wurtzite-structure AlN containing 4.17 at.% indium and 4.17 at.% gadolinium relative to total cations, fully relaxed, single Al44In2Gd2N48 SQS, single domain by r2SCAN meta-GGA (remark: not checked against measurements) → elastic constant C11 367 GPa, elastic constant C12 136 GPa, elastic constant C13 109 GPa, elastic constant C33 352 GPa, elastic constant C44 110 GPa